First-principles data

Within r2SCAN+rVV10, the band of the bend of OH bonded to Si (mixed with the Si-O stretch of OH bonded to Si; the 2nd highest in wavenumber of 3 such; one mode per cell) at the reacting site before the step Sn-O-H* + HfCl4 → Sn-O-HfCl3* + HCl (earlier: SnCl4 binds at O-H and loses Cl as HCl, then H2O replaces the grafted group's Cl with OH, releasing HCl (three times)) on Q³ α-cristobalite SiO2(101) surface (4.9 SiOH nm⁻²) (computational cell 1.6 nm² in area) (remark: such values missed their lab check in r2SCAN+rVV10) is found to have a wave number (harmonic) of 992 1/cm.
The band of the bend of CH bonded to two C and Si (mixed with the bend of CH bonded to two C; C-C stretch of CH bonded to two C; the 3rd highest in wavenumber of 3 such; one mode per cell) at the reacting site after the step Si-H* + CoCp2 → Si-C5H5* + CoH(C5H5) on Si(100)-(2×1):H with one H bonded to each Si of every dimer (computational cell 1.2 nm² in area) was studied in PBEsol (remark: the product may have lower forms), where its wave number (harmonic) equals 909 1/cm.